orthorhombic Au5 Mg6 (Immm)
functional: DFT-r2SCAN
elastic constant (C44): 38.4 GPa
elastic constant (C55): 19.1 GPa
elastic constant (C66): 42.7 GPa

rhombohedral Ag1 Se1 Te2 (R3m)
functional: r2SCAN+rVV10
resistivity times mean free path along worst axis: 11.6 ×10⁻¹⁶ Ω m²

triclinic C20H20N2O8 (P-1)
functional: r2SCAN+rVV10
field gradient Vzz (N): -2.51 ×10²¹ V/m²
field gradient's asymmetry (N): 0.91
quadrupole coupling size (N): 1.24 MHz
highest NQR line (N): 1.21 MHz

tetragonal Hf1 Pd1 Pt2 (P4/mmm)
functional: DFT-r2SCAN
volume: 16.0 Å³/atom

RhPd2Be3 (P4/mmm)
functional: DFT-r2SCAN
volume: 10.9 Å³/atom

orthorhombic Gd1 Ni1 O3 Rb1 (Cmcm)
functional: DFT-HSE06
calculated band gap: 3.47 eV

monoclinic C17H20O (Cc)
functional: r2SCAN+rVV10
formation energy: -0.08 eV/atom

Cs2Tb6N2Te7 (C2/m)
functional: r2SCAN+rVV10
quadrupole coupling size (N): 0.823 MHz
highest NQR line (N): 0.795 MHz